Simulation summary

a-SiO2 with a surface OH coverage of 4.1 per nm², reaction C8H18O3P* + H2 → OctPO3H2 + H* at a full inhibitor layer of octylphosphonic acid (bound by OctPO3H2 + OH* → PC8H18O3* + H2O; 4.1 per nm²), 1.45 nm² cell, gas at 10 Pa by transition-state theory on r2SCAN+rVV10 (remark: this method missed its lab check on layers' densities and losses; one patch of a glass that a learned potential made; the reference surface relaxed to a lower form; the slab has a lower form) → base-10 logarithm of the product desorption rate constant in s⁻¹ at 250 °C 9.0, log10 of the reaction probability at 250 °C -18.2